Computed values

r2SCAN+SOC gives the (101) surface of Au2SiTe4 [I-42m, #121] (film thickness 5.2 Å) (remark: doubtful: it includes the strain energy of another functional's geometry) a γ_surf of 0.21 J/m2.
HLE17 gives a (100) film of BaCuSF (about 8 Å thick, with H for the outermost F) an electron affinity χ of 2.32 eV.
TASK predicts that vanadium-site Hf (site 2 of 4) in Nb3V8Zr [P3m1, #156] (sublattice concentration 1/24) has an electronic density of states near the Fermi level (within about 0.4 eV) of 1.087 states/eV per atom.
hybrid DFT (HSE06) gives the (001) surface of Bi2O6S [C2/c, #15] (film thickness 15.6 Å) an average nearest-neighbour interatomic distance of 1.775 angstrom, a film thickness (nucleus to nucleus) of 14.40 angstrom and a shortest interatomic distance d_min of 1.458 angstrom.
HISS gives the (010) surface of HgPb5Te6 [C2/m, #12] (film thickness 13.5 Å) a computed electronic band gap of 1.47 eV.
hybrid DFT (HSE06) gives the (110) surface of Zr3Ti2Zn [P4/mmm] (4.3 Å film) a computed electronic band gap of 0.00 eV.
DFT (PBEsol) predicts that Cd-site As in Sr2PbO4-type Cd2O4Sn (sublattice concentration 1/8) has a substitution energy E_sub of 1.32 eV.
optPBE-vdW predicts that La4Se3Sn [I4/mmm, #139] has an electronic density of states near the Fermi level (within about 0.2 eV) of 0.495 states/eV per atom.
PBE0 predicts that Bi2FeAlO6 [R-3] (remark: not the ground state) has a computed widest DOS gap near the Fermi level EF of 3.369 eV, a computed electronic gap between occupied and empty levels of 3.369 eV and a largest atomic spin magnetic moment of 4.216 μ_B.
DFT (r2SCAN) predicts that Al2GaN3Zr6 [C2/m, #12] has a formation energy per atom of -1.18 eV/atom.
DFT (r2SCAN) gives Al-site Ge in AlCa4Zn2 [R-3m, #166] (sublattice concentration 1/4) a unit cell dimension a of 5.157 angstrom, a lattice parameter c of 25.48 angstrom, a mean dopant-site bond length (CN = 14) of 3.364 angstrom and an atomic volume change ΔΩ/Ω0 of -0.333 %.
hybrid DFT (HSE06) gives the (11-20) surface of AlGa3PSb3 [P3m1, #156] (film thickness 10.5 Å) an IP of 5.09 eV.
hybrid DFT (HSE06) gives a neutral Si vacancy (site 1 of 2) in TiMo2Si2C5 [R3m] (40-atom cell) an electronic density of states near the Fermi level (within about 0.4 eV) of 0.301 states/eV per atom.
rVV10 predicts that a sheet of HfPt3Se8 [C2/m, #12] (1-layer) has an IP of 5.45 eV.
PET-OMat-S (machine-learned potential) predicts that BaMg [Pmma, #51] has an average volume per atom of 41.9 Å3/atom.
DFT-LDA predicts that the (101) surface of Ir2MgY3 [P4/mmm, #123] (film thickness 9.9 Å) has an electron work function of 2.98 eV.
r2SCAN+D3(BJ) gives ordered Al2Se2.5S0.5 [Cm, #8] a bulk modulus of 39 GPa.
DFT (r2SCAN) predicts that Mo-site Mg (site 1 of 2) in MoN [P31c, #159] (sublattice concentration 1/24) (remark: doubtful: a reported test of magnetic order or of stability may not show what is said of it) has a mean dopant-site bond length (CN = 6) of 2.153 angstrom.
hybrid DFT (HSE06) gives Pd-site Au in La2O5Pd2 [P4_2/m, #84] (sublattice concentration 1/8) a substitution energy E_sub of 2.06 eV.
vdW-DF3-opt2 gives In3Ir2TiZr2 [Amm2, #38] an electronic density of states near the Fermi level (within about 0.4 eV) of 0.493 states/eV per atom.
MACE-MPA-0 (machine-learned potential) predicts that CuMg3Sr [P2_1/m, #11] has a formation energy per atom of -0.06 eV/atom.
hybrid DFT (HSE06) predicts that a neutral Al vacancy in SrAl2As2 [P63/mmc] (40-atom cell, from the pure elements) (remark: doubtful: it includes the strain energy of another functional's geometry) has a ΔEf of 3.39 eV.
DFT (PBEsol) predicts that a neutral Li-on-Fe antisite in FeLiO3 [R-3, #148] (40-atom host supercell, chemical potentials taken from the elemental phases) has a ΔEf of 4.80 eV.
hybrid DFT (HSE06) gives the (100) surface of LaRhScSi2 [I-4m2, #119] (film thickness 4.2 Å) an electron work function of 2.60 eV.